Simulation summary

gaseous ZrCl2(OtBu), name: (tert-butoxo)dichlorozirconium
functional: binary-encounter-Bethe (BEB) theory on G0W0 levels//ωB97X-D3(BJ)
remark: not checked against measurements
electron-impact TICS at 50 eV: 23.4 Å²
electron-impact TICS at 70 eV: 24.6 Å²
electron-impact TICS at 100 eV: 23.8 Å²
electron-impact TICS at 200 eV: 18.8 Å²
electron-impact TICS at 500 eV: 11.0 Å²
electron-impact TICS at 1000 eV: 6.62 Å²

gaseous MoCp2F2, name: bis(cyclopentadienyl)difluoromolybdenum
functional: binary-encounter-Bethe (BEB) theory on G0W0 levels//ωB97X-D3(BJ)
remark: not checked against measurements
electron-impact TICS at 50 eV: 29.6 Å²
electron-impact TICS at 70 eV: 31.7 Å²
electron-impact TICS at 100 eV: 31.3 Å²
electron-impact TICS at 200 eV: 25.4 Å²
electron-impact TICS at 500 eV: 15.2 Å²
electron-impact TICS at 1000 eV: 9.31 Å²

gaseous BMe(OEt), name: ethoxo(methyl)boron
functional: binary-encounter-Bethe (BEB) theory on G0W0 levels//ωB97X-D3(BJ)
remark: not checked against measurements
electron-impact TICS at 50 eV: 11.9 Å²
electron-impact TICS at 70 eV: 12.7 Å²
electron-impact TICS at 100 eV: 12.4 Å²
electron-impact TICS at 200 eV: 9.88 Å²
electron-impact TICS at 500 eV: 5.82 Å²
electron-impact TICS at 1000 eV: 3.53 Å²

gaseous Fe(CO)3(SMe2), name: tricarbonyl(dimethyl sulfide)iron
functional: binary-encounter-Bethe (BEB) theory on G0W0 levels//ωB97X-D3(BJ)
remark: not checked against measurements; a ground state's spin is unsure
electron-impact TICS at 50 eV: 21.4 Å²
electron-impact TICS at 70 eV: 23.4 Å²
electron-impact TICS at 100 eV: 23.5 Å²
electron-impact TICS at 200 eV: 19.8 Å²
electron-impact TICS at 500 eV: 12.3 Å²
electron-impact TICS at 1000 eV: 7.64 Å²

gaseous MoO(NH2), name: amidooxomolybdenum
functional: binary-encounter-Bethe (BEB) theory on G0W0 levels//ωB97X-D3(BJ)
remark: not checked against measurements
electron-impact TICS at 50 eV: 9.52 Å²
electron-impact TICS at 70 eV: 10.1 Å²
electron-impact TICS at 100 eV: 9.89 Å²
electron-impact TICS at 200 eV: 8.04 Å²
electron-impact TICS at 500 eV: 4.83 Å²
electron-impact TICS at 1000 eV: 2.96 Å²

gaseous MoCp2(OMe), name: bis(cyclopentadienyl)(methoxo)molybdenum
functional: binary-encounter-Bethe (BEB) theory on G0W0 levels//ωB97X-D3(BJ)
remark: not checked against measurements
electron-impact TICS at 50 eV: 35.4 Å²
electron-impact TICS at 70 eV: 37.0 Å²
electron-impact TICS at 100 eV: 35.7 Å²
electron-impact TICS at 200 eV: 28.1 Å²
electron-impact TICS at 500 eV: 16.4 Å²
electron-impact TICS at 1000 eV: 9.93 Å²

gaseous Hf(NMe2)2, name: bis(dimethylamido)hafnium
functional: binary-encounter-Bethe (BEB) theory on G0W0 levels//ωB97X-D3(BJ)
remark: not checked against measurements
electron-impact TICS at 50 eV: 23.4 Å²
electron-impact TICS at 70 eV: 24.0 Å²
electron-impact TICS at 100 eV: 22.8 Å²
electron-impact TICS at 200 eV: 17.7 Å²
electron-impact TICS at 500 eV: 10.2 Å²
electron-impact TICS at 1000 eV: 6.15 Å²

gaseous Mo(PF3), name: (trifluorophosphine)molybdenum
functional: binary-encounter-Bethe (BEB) theory on G0W0 levels//ωB97X-D3(BJ)
remark: not checked against measurements; a ground state's spin is unsure
electron-impact TICS at 50 eV: 13.0 Å²
electron-impact TICS at 70 eV: 13.8 Å²
electron-impact TICS at 100 eV: 13.7 Å²
electron-impact TICS at 200 eV: 11.3 Å²
electron-impact TICS at 500 eV: 6.95 Å²
electron-impact TICS at 1000 eV: 4.30 Å²